r²SCAN predicts that Zr$_{2}$Mn$_{3}$Ni (R-3m, no. 166) has a max. atomic moment of 3.23 Bohr magnetons, a μ_0M_s of 0.90 T, a magnitude of the spin polarization at the Fermi level of 14 % and a FM stabilisation energy against the most favourable competing order of 38 meV per magnetic atom.
r²SCAN predicts that La$_{4}$Mg (I4/mmm, no. 139) has a max. atomic moment of 0.25 Bohr magnetons, a μ_0M_s of 0.04 T, a magnitude of the spin polarization at the Fermi level of 13 % and a FM stabilisation energy against the most favourable competing order of 19 meV per magnetic atom.
r²SCAN predicts that Sc4Pb2O (I4/mmm) has a max. atomic moment of 0.28 Bohr magnetons, a μ_0M_s of 0.14 T, a magnitude of the spin polarization at the Fermi level of 47 % and a FM stabilisation energy against the most favourable competing order of 21 meV per magnetic atom.
r²SCAN gives Ti6ZnIn (P-6m2) a max. atomic moment of 1.02 Bohr magnetons, a μ_0M_s of 0.00 T and a magnitude of the spin polarization at the Fermi level of 0.00 %.
r²SCAN predicts that Sc$_{7}$Si$_{2}$Te$_{2}$ (Imm2, no. 44) has a max. atomic moment of 0.39 Bohr magnetons, a μ_0M_s of 0.00 T, a magnitude of the spin polarization at the Fermi level of 0.00 % and a FM stabilisation energy against the most favourable competing order of -4 meV per magnetic atom.
r²SCAN gives Ni$_{5}$O$_{6}$ (C2/m, no. 12) a max. atomic moment of 1.56 Bohr magnetons, a μ_0M_s of 0.00 T and a FM stabilisation energy against the most favourable competing order of -89 meV per magnetic atom.
r²SCAN gives Ti$_{6}$Zn$_{5}$In (Immm, no. 71) (remark: the magnetic order is undecided) a max. atomic moment of 0.81 Bohr magnetons, a μ_0M_s of 0.36 T, a magnitude of the spin polarization at the Fermi level of 9 % and a FM stabilisation energy against the most favourable competing order of 1 meV per magnetic atom.
r²SCAN predicts that FeCo$_{3}$Al$_{2}$ (P4/mmm, no. 123) has a max. atomic moment of 3.03 Bohr magnetons, a μ_0M_s of 0.89 T, a magnitude of the spin polarization at the Fermi level of 40 % and a FM stabilisation energy against the most favourable competing order of 21 meV per magnetic atom.
r²SCAN gives USc$_{5}$C$_{5}$ (C2/m, no. 12) (remark: the magnetic order is undecided) a max. atomic moment of 0.11 Bohr magnetons, a μ_0M_s of 0.07 T and a magnitude of the spin polarization at the Fermi level of 13 %.
r²SCAN gives ZrCoZn (Cmcm, no. 63) (remark: the magnetic order is undecided) a max. atomic moment of 0.47 Bohr magnetons, a μ_0M_s of 0.00 T, a magnitude of the spin polarization at the Fermi level of 0.00 % and a FM stabilisation energy against the most favourable competing order of -1 meV per magnetic atom.
r²SCAN gives Ta$_{4}$Mo$_{3}$Fe (Pmmm, no. 47) a max. atomic moment of 1.63 Bohr magnetons, a μ_0M_s of 0.00 T, a magnitude of the spin polarization at the Fermi level of 0.00 % and a FM stabilisation energy against the most favourable competing order of -21 meV per magnetic atom.
r²SCAN gives Hf$_{3}$CoSi$_{3}$ (C2/m, no. 12) a max. atomic moment of 0.81 Bohr magnetons, a μ_0M_s of 0.00 T, a magnitude of the spin polarization at the Fermi level of 0.00 % and a FM stabilisation energy against the most favourable competing order of -12 meV per magnetic atom.